Computed values

Q: What does r2SCAN meta-GGA give for Zr3CoNiPtAl3 (P-6)?
A: The occupation n_4d per Zr atom is 3.1, the zirconium 4d band centre (filled states only, Fermi level at zero) is -2.43 eV, the occupation n_3d per Co atom is 7.9, the cobalt 3d band centre (filled states only, Fermi level at zero) is -1.99 eV, the occupation n_3d per Ni atom is 8.9 and the nickel 3d band centre (filled states only, Fermi level at zero) is -2.29 eV.

Q: What does r2SCAN meta-GGA give for wolframite-type ScNbO4?
A: The occupation n_3d per Sc atom is 1.1, the occupied Sc 3d band center relative to the valence band maximum is -2.60 eV, the occupation n_4d per Nb atom is 2.5, the occupied Nb 4d band center relative to the valence band maximum is -3.45 eV, the occupation n_2p per O atom is 4.9 and the occupied O 2p band center relative to the valence band maximum is -2.03 eV.

Task: estimate the r2SCAN+rVV10 result for Sr3O(OH)4 (P-3m1).
Answer: occupation n_2p per O atom 5.2, occupied O 2p band center relative to the valence band maximum -1.78 eV, occupation n_1s per H atom 0.3 and occupied H 1s band center relative to the valence band maximum -5.10 eV

Task: estimate the r2SCAN meta-GGA result for ZnInAlF6 (Imma).
Answer: occupation n_3p per Al atom 0.5, occupied Al 3p band center relative to the valence band maximum -4.97 eV, occupation n_2p per F atom 5.7 and occupied F 2p band center relative to the valence band maximum -3.61 eV

Q: What does r2SCAN+rVV10 give for TaNiSe5 (Cmcm)?
A: The occupation n_3d per Ni atom is 8.6, the nickel 3d band centre (filled states only, Fermi level at zero) is -2.48 eV, the occupation n_5d per Ta atom is 3.8, the occupation n_4p per Se atom is 4.3 and the selenium 4p band centre (filled states only, Fermi level at zero) is -3.18 eV.

Task: estimate the r2SCAN meta-GGA result for NiPtZnAl (F-43m).
Answer: occupation n_3p per Al atom 2.7 and aluminum 3p band centre (filled states only, Fermi level at zero) -4.56 eV

Q: What does r2SCAN+rVV10 give for Sr2BiAlTe5 (Cmc21)?
A: The occupation n_5p per Te atom is 4.8 and the occupied Te 5p band center relative to the valence band maximum is -1.81 eV.

Task: estimate the r2SCAN meta-GGA result for YMn2P2 (I4/mmm).
Answer: occupation n_4d per Y atom 2.2, occupation n_3d per Mn atom 5.8, manganese 3d band centre (filled states only, Fermi level at zero) -2.73 eV, occupation n_3p per P atom 3.9 and phosphorus 3p band centre (filled states only, Fermi level at zero) -4.42 eV

Q: What does r2SCAN meta-GGA give for ErU2O2S3 (I4/mmm)?
A: The occupation n_2p per O atom is 4.6, the oxygen 2p band centre (filled states only, Fermi level at zero) is -5.52 eV, the occupation n_3p per S atom is 4.7 and the sulfur 3p band centre (filled states only, Fermi level at zero) is -3.68 eV.

Q: What does r2SCAN meta-GGA give for Y2W3Si4 (P2_1/c)?
A: The occupation n_4d per Y atom is 2.4, the yttrium 4d band centre (filled states only, Fermi level at zero) is -3.15 eV, the occupation n_5d per W atom is 5.2, the tungsten 5d band centre (filled states only, Fermi level at zero) is -2.87 eV, the occupation n_3p per Si atom is 2.8 and the silicon 3p band centre (filled states only, Fermi level at zero) is -3.93 eV.

Task: estimate the r2SCAN meta-GGA result for Ag2Au8In3 (C2/m).
Answer: occupation n_5p per In atom 2.3 and indium 5p band centre (filled states only, Fermi level at zero) -3.99 eV

Task: estimate the r2SCAN meta-GGA result for Rb2Mg(TeO3)2 (R-3m).
Answer: occupation n_2p per O atom 5.1 and occupied O 2p band center relative to the valence band maximum -1.86 eV

Task: estimate the r2SCAN meta-GGA result for Sr2Pd3GeSb4 (P-4m2).
Answer: occupation n_4d per Pd atom 9.4, palladium 4d band centre (filled states only, Fermi level at zero) -3.33 eV, occupation n_4s per Ge atom 1.7, germanium 4s band centre (filled states only, Fermi level at zero) -8.34 eV, occupation n_4p per Ge atom 2.7 and occupation n_5s per Sb atom 1.7

Task: estimate the r2SCAN+rVV10 result for K2Ge3Cl8 (C2/m).
Answer: occupation n_3p per K atom 6.0, occupied K 3p band center relative to the valence band maximum -12.28 eV, occupation n_4s per Ge atom 2.0, occupied Ge 4s band center relative to the valence band maximum -5.50 eV, occupation n_4p per Ge atom 1.5 and occupation n_3p per Cl atom 5.5

Q: What does r2SCAN meta-GGA give for MnPt6Cu (Fm-3m)?
A: The occupation n_3d per Mn atom is 5.5, the manganese 3d band centre (filled states only, Fermi level at zero) is -3.03 eV, the occupation n_5d per Pt atom is 9.0, the platinum 5d band centre (filled states only, Fermi level at zero) is -3.48 eV, the occupation n_3d per Cu atom is 9.7 and the copper 3d band centre (filled states only, Fermi level at zero) is -2.22 eV.

Q: What does r2SCAN+U give for Cs2KNiF6 (I4/mmm)?
A: The occupation n_5p per Cs atom is 5.9, the occupied Cs 5p band center relative to the valence band maximum is -5.64 eV, the occupation n_3p per K atom is 6.0, the occupied K 3p band center relative to the valence band maximum is -10.95 eV, the occupation n_3d per Ni atom is 7.9 and the occupied Ni 3d band center relative to the valence band maximum is -3.18 eV.